Computed values

## bare (111)-oriented aluminum surface, O atom (in CH2O; bonded to C, and to 2 Al of the surface) of the adsorbed product of the step OMe* → H2C=O* + H* (earlier: OMe is adsorbed alone), coverage 0.91 per nm²
PBEsol ΔSCF on r²SCAN+rVV10 geometries results
remark: its lab check passed, but had no case like this; the product may have lower forms
O 1s core-level binding energy relative to E$_F$ (calibrated against one experimental peak): 532.05 eV

## clean (001) face of HfO$_2$ in the monoclinic phase, surface O atom (bonded to 2 Hf, and to In of the adsorbate; level with the adsorbate-free surface's top heavy atom) beside intact adsorbed InMe3, coverage 0.95 per nm²
HSE06 ΔSCF on r²SCAN+rVV10 geometries results
remark: its lab check passed, but had no case like this; the surface is metastable, as it has a lower form
E$_B$(O 1s) (adsorbate-free surface E$_{vac}$ = 0, calibrated to one experimental line): 535.50 eV
O 1s chemical shift referenced to the substrate's own O 1s line: -0.54 eV

## amorphous SiO2 with 4.1 OH per nm², surface O atom (bonded to Si, and to Sb of the adsorbate; accepting an H bond from O; 0.7 Å below the adsorbate-free surface's top heavy atom; one of 2 alike) beside the adsorbed product of the step O-H* + O-Sb(NMe2)2* → (O)2Sb(NMe2)* + HNMe2 (earlier: Sb(NMe2)3 binds at O-H and loses NMe2 as HNMe2), coverage 0.69 per nm²
r²SCAN ΔSCF on r²SCAN+rVV10 geometries results
remark: its lab check passed, but had no case like this; one small patch, and a learned potential made the glass; the surface is metastable, as it has a lower form; the product may have lower forms; less sure, as electrons probably drifted into a level that the hole pulls down
E$_B$(O 1s) (adsorbate-free surface E$_{vac}$ = 0, calibrated to one experimental line): 536.90 eV
O 1s chemical shift referenced to the substrate's own O 1s line: -1.30 eV
final-state component of the O 1s CLS (referenced to the substrate line): -0.60 eV

## hydroxylated bixbyite In2O3(111), with 3.4 bridging OH per nm², O atom (bonded to H and C, and to In of the surface; donating an H bond to O) of intact adsorbed HCOOH, coverage 0.56 per nm²
r²SCAN ΔSCF on r²SCAN+rVV10 geometries results
remark: at best metastable, as a reacted form is lower
E$_B$(O 1s) (adsorbate-free surface E$_{vac}$ = 0, calibrated to one experimental line): 536.47 eV
O 1s chemical shift referenced to the substrate's own O 1s line: 2.60 eV
initial-state part of BE(O 1s) − BE(substrate O 1s): 1.14 eV
final-state component of the O 1s CLS (referenced to the substrate line): 1.46 eV

## Ta$_2$O$_5$ (amorphous, 4.7 surface OH per nm²), surface O atom (bonded to Ta, and to Al of the adsorbate; 1.2 Å below the adsorbate-free surface's top heavy atom) beside the adsorbed product of the step O-AlEt2* + H2O → O-AlEt(OH)* + C2H6 (earlier: AlEt3 monomer binds at O-H and loses Et as C2H6), coverage 0.79 per nm²
PBEsol ΔSCF on r²SCAN+rVV10 geometries results
remark: its lab check passed, but had no case like this; one small patch, and a learned potential made the glass; the surface is metastable, as it has a lower form; the product may have lower forms
E$_B$(O 1s) (adsorbate-free surface E$_{vac}$ = 0, calibrated to one experimental line): 534.75 eV
O 1s chemical shift referenced to the substrate's own O 1s line: -0.59 eV

## TiN(111) slab capped by a complete O plane in place of the next N plane, with one O–H bond per three capping O atoms, surface O atom (bonded to 3 Ti; 0.1 Å below the adsorbate-free surface's top heavy atom) beside reacted CF2 (turned into CHF2 (with H from the slab, on O)), coverage 1.08 per nm²
RPBE ΔSCF on r²SCAN+rVV10 geometries results
remark: its lab check passed, but had no case like this; an idealized termination; other products may be lower
O 1s core-level binding energy relative to E$_F$ (calibrated against one experimental peak): 530.03 eV

## bare (111)-oriented copper surface, O atom (bonded to 3 Cu of the surface; one of 2 alike) of the adsorbed product of the step O2 → O* + O* (O2 dissociates at its O-O bond), coverage 1.14 per nm²
r²SCAN ΔSCF on r²SCAN+rVV10 geometries results
remark: the product may have lower forms
O 1s core-level binding energy relative to E$_F$ (calibrated against one experimental peak): 528.99 eV

## MIM capacitor with TiN(001) electrodes, amorphous HfO$_2$ and amorphous SiO$_2$ dielectrics and 1.7 added O per nm², O atom (bonded to 2 Si at 1.61 to 1.65 Å with an angle of 144°; 2.7 Å from the defect's centre; 4.7 Å into the amorphous SiO2 from the electrode's outer plane) at N on O's site (2.1 Å into the amorphous SiO2 from the electrode's outer plane) in a stack
LAK ΔSCF on r²SCAN geometries results
remark: atoms' shifts narrowly missed their lab check; one small model of the interface; the stack has a lower, rebuilt form; the oxide's binding energies are probably too high
Fermi-level-referenced O 1s binding energy (calibrated with one measured line): 532.22 eV